Computed values

| formula | case | functional | remark | result |
|---|---|---|---|---|
| Si$_{3}$N$_{4}$(0001) (β phase, NH$_{2}$: 6.0 nm⁻², NH: 6.0 nm⁻²) | N atom (in Cl2H3HfN2; bonded to 2 H, N and Hf) of the adsorbed product of the step N-HfCl3* + N2H4 → N-HfCl2(NHNH2)* + HCl (earlier: HfCl4 binds at N-H and loses Cl as HCl), adsorbate coverage of 0.67 per nm² | PBEsol ΔSCF on r2SCAN+rVV10 geometries | its lab check passed, but had no case like this; the product may have lower forms | N 1s BE (vs. E$_{vac}$ of the adsorbate-free surface, one-point calibration to experiment) 404.24 eV; N 1s BE shift from the substrate signal 3.69 eV |
| Ru(0001), with a quarter layer of O in hcp hollows (2×2) | N atom (bonded to 2 C and Ti, and to Ru of the surface; one of 2 alike) of intact adsorbed Ti(NMe2)4, coverage 0.99 per nm² | r2SCAN ΔSCF on r2SCAN+rVV10 geometries | its lab check passed, but had no case like this | binding energy of the N 1s photoemission line (zero at the Fermi level, calibrated using one measured line) 398.03 eV |
| α-cristobalite SiO2(101) with 4.9 single silanols per nm² | N atom (in C6H18N3Sn; bonded to 2 C and Sn) of the adsorbed product of the step O-H* + Sn(NMe2)4 → O-Sn(NMe2)3* + HNMe2, coverage 0.61 per nm² | PBEsol ΔSCF on r2SCAN+rVV10 geometries | its lab check passed, but had no case like this; the product may have lower forms | N 1s BE (vs. E$_{vac}$ of the adsorbate-free surface, one-point calibration to experiment) 404.33 eV |
| am-HfO$_{2}$ with a surface OH concentration of 6.7 per nm² | N atom (bonded to 2 C and Sn, and to Hf of the surface) of intact adsorbed Sn(NMe2)4, adsorbate coverage of 0.84 per nm² | r2SCAN ΔSCF on r2SCAN+rVV10 geometries | its lab check passed, but had no case like this; one small patch, and a learned potential made the glass; at best metastable, as a reacted form is lower; a bond of the surface opens | N 1s BE (vs. E$_{vac}$ of the adsorbate-free surface, one-point calibration to experiment) 403.24 eV |
| AlN(10$\bar{1}$0) with one NH$_{2}$ adsorbed at each top-layer Al site and one H at each top-layer N site | surface N atom (bonded to 3 Al, and to Al of the adsorbate; 1.7 Å below the adsorbate-free surface's top heavy atom) beside the adsorbed product of the step N-H* + AlMe2(OiPr) → N-AlMe(OiPr)* + CH4, adsorbate coverage of 1.08 per nm² | PBEsol ΔSCF on r2SCAN+rVV10 geometries | its lab check passed, but had no case like this; the product may have lower forms | N 1s BE (vs. E$_{vac}$ of the adsorbate-free surface, one-point calibration to experiment) 401.05 eV; N 1s BE shift from the substrate signal 0.11 eV |
| gaseous 2-dimethylaminoethanol (Hdmae) | N atom (bonded to 3 C), isolated molecule | PBEsol ΔSCF on r2SCAN+rVV10 geometries | - | nitrogen 1s ionisation energy referred to the vacuum level and calibrated against one measured line 405.18 eV; N 1s binding energy shift relative to N bonded to 3 H in gas-phase NH$_{3}$ -0.34 eV |
| hydroxyl-terminated α-Al$_{2}$O$_{3}$(0001) at a bridging OH coverage of 15.3 nm⁻² | N atom (in C9H17N2Zr; bonded to 2 C and Zr; one of 2 alike) of the adsorbed product of the step O-H* + ZrCp(NMe2)3 → O-Zr(C5H5)(NMe2)2* + HNMe2, adsorbate coverage of 0.73 per nm² | r2SCAN ΔSCF on r2SCAN+rVV10 geometries | its lab check passed, but had no case like this; the product may have lower forms | N 1s BE (vs. E$_{vac}$ of the adsorbate-free surface, one-point calibration to experiment) 401.20 eV |
| bare (110)-oriented molybdenum surface | N atom (bonded to C and N, and to Mo of the surface) of intact adsorbed 1,2,4-triazole, adsorbate coverage of 0.89 per nm² | PBEsol ΔSCF on r2SCAN+rVV10 geometries | its lab check passed, but had no case like this | binding energy of the N 1s photoemission line (zero at the Fermi level, calibrated using one measured line) 398.87 eV |
| clean TiN(100) | surface N atom (bonded to 5 Ti, and to B of the adsorbate; 0.1 Å above the adsorbate-free surface's top heavy atom) beside intact adsorbed BF3, adsorbate coverage of 0.86 per nm² | PBEsol ΔSCF on r2SCAN+rVV10 geometries | its lab check passed, but had no case like this | binding energy of the N 1s photoemission line (zero at the Fermi level, calibrated using one measured line) 397.44 eV; N 1s BE shift from the substrate signal 0.01 eV |